Computed values

BaAgZn2 in R-3m, (11-20) surface, 9.0 Å film / MS-PBEl / vacuum work function: 2.7 eV
BiMgCa, (100) film, thickness: approx. 9 Å, indexing: ordered cell, substitution: Sr for outermost Ca / rMS-RPBEl / vacuum work function: 3.3 eV
Al3CoRhRu in P3m1, (11-20) surface, 6.2 Å thick / r2SCAN / vacuum work function: 4.8 eV
AgF2 (silver difluoride) in I4/mcm, (101) surface, 8.6 Å thick / r2SCAN / vacuum work function: 6.9 eV
AgZrHf in I4mm, (100) surface, 4.8 Å thick / LDA / vacuum work function: 3.9 eV
Pb4CdS3Se2 in I4mm, (100) surface, 6.3 Å film / TASK / vacuum work function: 3.7 eV
LaIrRhSnP in P4/nmm, (100) surface, 4.1 Å film / HSE12 / vacuum work function: 4.0 eV
Pb3ZnCa5 in P63/mcm, (10-10) surface, 8.1 Å thick / vdW-DF3-opt1 / vacuum work function: 4.1 eV
Ni3Fe2Mn5 in P4/mmm, (101) surface, 11.2 Å thick / r2SCAN / vacuum work function: 4.0 eV
NbTe2 (niobium ditelluride) in P63/mmc, sheet, 2-layer / HISS (remark: doubtful) / vacuum work function: 5.4 eV
Ni3Co3V in P63/m, (0001) surface, 10.0 Å thick / r2SCAN+rVV10 (remark: doubtful) / vacuum work function: 5.0 eV
PtLaGe3 in P2/m, (100) surface, 4.2 Å thick / rev-vdW-DF2 / vacuum work function: 3.6 eV
AlPd2Pt in I4/mcm, (101) surface, 11.1 Å thick / LDA / vacuum work function: 5.2 eV
Al2Pd5La in I4/mmm, (100) surface, 10.4 Å thick / HSE06 / vacuum work function: 4.1 eV
Ge2PtSe2Te2, bismuth atom occupying a germanium lattice site (Bi_Ge) in a sheet, 1 in every 10 substituted / PBEsol (remark: doubtful) / vacuum work function: 5.0 eV
Pd10Mn in C2/m, (001) surface, 11.8 Å thick / GAM (remark: doubtful) / vacuum work function: 4.6 eV
Au2La, (110) film, ~8 Å thick, outermost Au replaced by Pt / r2SCAN / vacuum work function: 3.4 eV
Sn2TiS6, scandium atom occupying a titanium lattice site (Sc_Ti) in a sheet, 1 in every 4 substituted / r2SCAN / vacuum work function: 7.1 eV
BaCaZn in I4mm, (110) surface, 13.6 Å film / PBEsol / vacuum work function: 2.7 eV
AgAuZr2 in P4/mmm, (110) surface, 8.6 Å thick / HSE06 / vacuum work function: 3.7 eV
Sn2Ag2Ba3 in C2/m, (001) surface, 7.8 Å thick / r2SCAN+SOC / vacuum work function: 2.6 eV
Sn4Au, (001) film, ~10 Å thick, outermost Sn replaced by Ag / optB86b-vdW / vacuum work function: 4.4 eV
Cu2Ce2Mg in P4/mbm, (100) surface, 3.9 Å thick / PBEsol / vacuum work function: 2.9 eV
Zn7Cu2La3 in C2/m, (100) surface, 8.8 Å thick / PBEsol / vacuum work function: 3.2 eV